First-principles data

the fcc Cu(111) / 4 atomic planes of bcc W(110) / fcc Cu(111) junction, listed from the bottom up, matched at 9:7:9 surface cells, strained by up to 1.7%, each crystal's close-packed rows turned from the last one's by 7° then 7°, the two leads twinned; r2SCAN (remark: this method missed its lab check; an idealized interface); work of adhesion W_ad at the W/upper Cu interface 3.83 J/m2
the reaction SiBrCl2* → SiBrCl* + Cl* on Si-terminated Mo3Si(110); RPBE//rev-vdW-DF2 (remark: not checked against measurements); surface reaction energy ΔE, each adsorbate in its own cell 0.16 eV
calcium- and germanium-codoped wurtzite GaN, with 25% and 25% of cation sites occupied, respectively, cell and ions relaxed to zero stress, single Ga24Ca12Ge12N48 SQS cell; r2SCAN+rVV10 (remark: not checked against measurements); a-axis lattice constant 3.322 Å; c-axis length 5.277 Å
gas-phase ion-pair formation e⁻ + Mn(MeCp)(CO)2 → Mn(CO)2⁺ + MeCp⁻ + e⁻; ωB97M-V//ωB97X-D3(BJ) (remark: not checked against measurements; a ground state's spin is unsure); thermochemical reaction threshold ΔE(0 K) 8.26 eV
FeSi-type RuSi (P213, cubic), F interstitial (F_i), each chemical potential set to the energy per atom of the pure element; r2SCAN with HSE06 band edges (remark: an unsure finite-size correction; a lower state may be missing; not checked against measurements); defect formation energy at mid-gap 1.54 eV; defect charge state q (E_F at midgap) 1 e
a-Si3N4 with 4.3 NH2/nm² and 4.3 NH/nm², reaction N-H* + HfCp(OMe)3 → N-Hf(C5H5)(OMe)2* + MeOH (HfCp(OMe)3 = (cyclopentadienyl)trimethoxohafnium) at a full inhibitor layer of acetylacetone (enol) (bound by Hacac + NH2* → C5H7O2* + NH3; 3.4 per nm²), 1.16 nm² periodic slab model; rev-vdW-DF2//r2SCAN+rVV10 (remark: not checked against measurements; from a constrained structure, not a true saddle; its edge-sharing tetrahedra may be unusually reactive; one patch of a glass that a learned potential made; the slab has a lower form); transition-state level, with the zero of energy at the separated reactants 3.95 eV; E_TS − E_IS, with the adsorbed state as initial state (IS) 4.74 eV; increase in TS energy caused by the inhibitor, relative to the uninhibited surface, each at its best site 4.33 eV
SiMe3(OMe) adsorbed on bare cubic TaN(100), distorted, not dissociated, surface concentration 0.65E14 cm-2; vdW-DF2 (remark: the thin slab distorts; the surface is metastable, as it has a lower form; at best metastable, as a reacted form is lower in r2SCAN+rVV10); closest bonding distance of adsorbate O to surface Ta 2.44 Å
clean (110) facet of W, reaction BuNH2 → C4H10N* + H* (by N-H scission; BuNH2 = butylamine), 1.13 nm² periodic slab model; rev-vdW-DF2//r2SCAN+rVV10 (remark: r2SCAN+rVV10 missed its lab check on barriers); E_TS − E_IS, with the adsorbed state as initial state (IS) 0.90 eV; transition-state level, with the zero of energy at the separated reactants -0.70 eV
initially bare anatase TiO2(101), after replacing 5.2 O per nm² by S, 1.16 nm² cell; r2SCAN+rVV10; vacuum-referenced VBM of the slab's upper half -7.11 eV; E_LUMO − E_vac for the upper half of the slab -5.75 eV
otherwise H-covered 4H-SiC(0001), reaction H(g) + CH3* → CH2* + H2(g) (abstraction by a radical) at a surface Si atom, H on an adjacent Si, 0.98 nm² surface cell; RPBE//r2SCAN+rVV10 (remark: not checked against measurements); reaction energy after desorption of the gaseous product, relative to the separated reactants -0.24 eV
pristine (-111) facet of m-ZrO2, surface Zr atom (bonded to 6 O, and to N of the adsorbate; 0.8 Å below the adsorbate-free surface's top heavy atom) beside intact adsorbed SiMe3(NHSiMe3), adsorbate coverage of 0.75 per nm²; r2SCAN+rVV10 (remark: at best metastable, as a reacted form is lower); shortest Zr–O bond length 2.02 Å; longest Zr–O bond length 2.29 Å; length of the Zr-N bond to the adsorbed species 2.63 Å
gaseous SbO(OH), name: hydroxooxoantimony; ωB97M-V//ωB97X-D3(BJ); O 2p character of the orbital vacated on vertical ionization 90 %; RMS radius of the orbital vacated by vertical ionization 1.4 Å
*MoO(N(CH3)2) → *Mo(N(CH3)2) + *O step on molybdenum (321); RPBE//rev-vdW-DF2; E_a from the adsorbed reactant 0.52 eV
wurtzite ZnO, Bi-for-Zn substitution (Bi_Zn), lowest-energy configuration for each charge state; HSE06 (remark: not checked against measurements); E(+1/+2) - E_VBM 0.38 eV; shift per unit pressure of the (+2/+1) defect level measured from the valence band edge, E_T − E_V -16 meV/GPa; pressure dependence of the (+2/+1) level depth below E_C, d(E_C − E_T)/dP 32 meV/GPa
one Cl atom replacing one O atom in amorphous Ga-Zn oxide (Ga:Zn atomic ratio 1:1), where the host O had bonds of 1.79 Å to Ga and 1.90 and 1.95 Å to Zn, Fermi level at the bottom of the conduction band, with respect to 1/2 Cl2 and 1/2 O2; HSE06 (relaxed in HSE06) (remark: a learned potential made the glass; not checked against measurements; one site in one model; the ion has left its site, so it's more like an interstitial near a neutral vacancy); E_form, charge state -1 1.66 eV
organosilicate glass (SiCOH) with two methyl groups to three Si (modelled as Si27C18O45H54), reaction Si-O + H2O → Si-OH + H-O of one molecule with one Si-O bond, at one 1.64 Å bond picked for a low product, with the attacked Si bonded to 3 O and 1 C, and the leaving O to 2 Si at an angle of 140° to the bond; rev-vdW-DF2 on r2SCAN+rVV10 geometries (remark: not checked against measurements; the glass is a bond-switching model); initial-state energy (molecule next to the bond) referenced to the free gas and the bare glass -0.31 eV
the gas-phase reaction NH2F → NHF + H; ωB97M-V//PBE0-D3(BJ) (remark: not checked against measurements); bond dissociation enthalpy at 298 K 377.4 kJ mol⁻¹; ΔG_r at 298 K and 1 bar 343 kJ mol⁻¹; ΔG_r at 500 K and 1 bar 319 kJ mol⁻¹; ΔG_r at 700 K and 1 bar 293 kJ mol⁻¹
Fe(CO)3 + NH3 dissociation channel of the isolated Fe(CO)3(NH3) molecule; ωB97M-V//ωB97X-D3(BJ) (remark: not checked against measurements); bond dissociation energy at 0 K 1.20 eV
2H-WS2 (P63/mmc, hexagonal), Ce-for-W substitution (Ce_W); DD-RSH-CAM (remark: not checked against measurements); zero-phonon line energy E_ZPL for capture of an electron by the defect with charge -1 0.87 eV; lattice relaxation energy for electron capture by the -1 charge state 0.03 eV; photoluminescence peak energy for radiative recombination of a conduction-band electron with the defect in charge state -1 0.84 eV; free-to-bound emission linewidth at room temperature (electron capture in charge state -1) 0.09 eV
diamond cubic Si (Fd-3m), interstitial Ti, net spin 2 μB at charge +2 and 3 μB at charge +1; HSE06 (remark: this level is far from its measurements; such barriers missed their lab check, and real ones can be far lower); ΔE_b for h⁺ capture (Marcus), initial charge state +1 0.02 eV
SiCl3N(C(CH3)(NCH3))(CH3) adsorbed on Si-terminated IrSi(011) (axes b < a < c); rev-vdW-DF2 (remark: a lower, chelated state may have been missed); shortest interfacial N–Si bond, adsorbate N to surface Si 1.93 Å; longest C–N bond in the adsorbed species 1.49 Å; C-C bond length of the adsorbed species 1.50 Å; d(N–Si) in the adsorbate 1.76 Å; longest Si–Cl bond in the adsorbed species 2.05 Å
reaction CHC* → CH* + C* on Ru(0001) precovered with 3.9 CO per nm², periodic surface cell of 1.02 square nanometres; rev-vdW-DF2; C–C separation in the transition state of the bond undergoing scission 2.10 Å; TS imaginary mode frequency with a frozen slab (absolute value) 278 cm-1; Bader charge on the adsorbate in the transition state (net) -0.86 e; ZPE correction to the forward barrier -0.05 eV
amorphous InGaZnO4 (cooled at 3 K/ps), O atom (bonded to 2 In and 1 Ga; 2.71 Å from the defect) at an O vacancy holding one H (charge -1; as H on metal; the missing O was bonded to 2 In and 1 Zn; nearest metals Zn at 1.4 Å, Ga at 1.5 Å, In at 2.4 Å, Zn at 2.9 Å and Zn at 3.5 Å); LAK on r2SCAN geometries (remark: such values missed their lab check; a learned potential made the glass; metals trap two of the electrons, and in HSE06 such forms are almost never as stable as charge +1); C_Q (e²qQ/h) of ¹⁷O 5.39 MHz
gas-phase reaction TiBr(NMe2)3 → TiBr(NMe2)2 + NMe2; a collision-limit estimate on PBE0-D3(BJ) (remark: not checked against measurements); log10 of an upper bound on the high-pressure rate constant in s⁻¹ at 200 °C -14.1; log10 of an upper bound on the high-pressure rate constant in s⁻¹ at 300 °C -8.1; log10 of an upper bound on the high-pressure rate constant in s⁻¹ at 400 °C -3.8